MgMoPt6 (P4/mmm) was studied in OFR2, where its mean density of states in a window of roughly ±0.4 eV centred on EF equals 0.690 states/eV per atom. The point defect F_O (site 3 of 6) in BaLaZnNbO6 (P1) (1 out of 24) was studied in HISS, where its total magnetic moment per cell equals 1 Bohr magnetons and its maximum atom-resolved spin moment equals 0.532 Bohr magnetons. Within MACE-MPA-0 (machine-learned potential), the point defect P_Nb⁰ in ZrNb2P (Cmcm) (supercell size: 24 atoms, reference: pure elements) is found to have a defect formation enthalpy ΔHf of 0.24 eV. Within revPBE0, a neutral Al vacancy (site 5 of 6) in ScGaAl6N8 (Pm) (32-atom cell) (remark: doubtful: the moment doesn't fit the electron count, so bands are partly filled on this k-mesh) is found to have a calculated widest DOS gap near the Fermi level EF of 2.016 eV, a calculated electronic gap between occupied and empty levels of 0.000 eV, a total magnetic moment per cell of 2 Bohr magnetons and a maximum atom-resolved spin moment of 0.558 Bohr magnetons. Within DFT-LDA, the cadmium cyanamide(11-20) surface (R-3m) (15.9 Å slab) is found to have a CBM depth below vacuum of 3.17 eV. Zn5In2Te4Se4 (C2) was studied in DFT-LDA, where its calculated energy gap equals 0.40 eV. CaRuBN (P4/nmm) was studied in PET-OMAD-S (machine-learned potential), where its minimum optical phonon frequency ω_min at the Γ point (imaginary modes negative) equals 132.1 1/cm. the TaNb6Mo2(100) surface (C2/m) (9.7 Å slab) was studied in HSEsol (remark: doubtful: it includes the strain energy of another functional's geometry), where its surface energy per unit area equals 3.20 J m⁻². The (110) surface of Zr5Ti4Ir4 (I4/m) (22.4 Å film) was studied in HSE12, where its electron work function equals 3.43 eV. Within r2SCAN+rVV10, a neutral Se-on-Mo antisite in W3MoSe4Te4 (P-6m2) (48-atom cell) is found to have a mean outward relaxation of the nearest neighbours around the defect of 0.113 angstrom and a largest atomic shift in the host crystal of 0.162 angstrom. Within DFT (PBEsol), the point defect V_Ga⁰ in Ti6Ga2O (Fm-3m) (supercell size: 36 atoms, reference: pure elements) (remark: doubtful) is found to have a defect formation enthalpy ΔHf of 4.36 eV. Within r2SCAN+D3(BJ), a sheet of Mn2CoO6 (C2/m) (1 layer) (remark: not the ground state) is found to have a nearest-neighbor distance averaged over all atoms of 1.879 angstrom, a thickness d from the bottommost to the topmost atom of 1.903 angstrom, a lattice constant a of 2.838 angstrom and a b of 14.65 angstrom. the IrCo6Ni5(001) surface (Immm) (5.2 Å slab) was studied in DFT (PBEsol), where its surface energy per unit area equals 2.89 J m⁻². The point defect V_Y⁰ in Y2Au2In (P4/mbm) (supercell size: 30 atoms, reference: pure elements) was studied in HSE06 hybrid DFT (remark: doubtful: it includes the strain energy of another functional's geometry), where its defect formation enthalpy ΔHf equals 3.28 eV. Within r2SCAN meta-GGA, Cu2SiSe3 (Imm2) is found to have a ΔHf of -0.35 eV per atom. Within HSE06 hybrid DFT, the (001) surface of ZnTiO3 (P-1) (10.0 Å film) is found to have a calculated smallest direct gap of 4.929 eV. As measured, bulk ZnTiO3 (R-3) has a band gap of 3.1 eV. the strontium lanthanum gallate(100) surface (I4mm) (5.8 Å slab) was studied in r2SCAN+D3(BJ)-ATM, where its VBM depth below vacuum equals 4.42 eV. the ScInAl(11-20) surface (P-6m2) (7.0 Å slab) was studied in r2SCAN+D3(BJ), where its electron work function equals 4.23 eV. V2AlN (P6_3/mmc) was studied in HSE06 hybrid DFT, where its mean density of states in a window of roughly ±0.2 eV centred on EF equals 0.440 states/eV per atom. Within r2SCAN+SOC, the BaAgSn(100) surface (P4/nmm) (9.7 Å slab) is found to have a mean density of states in a window of roughly ±0.2 eV centred on EF of 0.689 states/eV per atom. Within DFT (PBEsol), the point defect v_Al⁰ (site 1 of 2) in V12MnAl3 (Pmmm) (32-site supercell) is found to have a mean density of states in a window of roughly ±0.4 eV centred on EF of 1.211 states/eV per atom. Within HSE06 hybrid DFT, O substituting for S (3-fold site) in SnGe4S2Te3 (Cm) (1 in 6) is found to have an average bond length at the dopant site (3 nearest neighbors) of 1.976 angstrom. Within MACE-MPA-0 (machine-learned potential), La3NiIn3Ge2 (P-62m) is found to have a minimum optical phonon frequency ω_min at the Γ point (imaginary modes negative) of 70.85 1/cm. The point defect Ga_i⁰ in Hf10Ga6C (P-31m) (34-site supercell) was studied in HSE12s, where its mean density of states in a window of roughly ±0.4 eV centred on EF equals 0.535 states/eV per atom.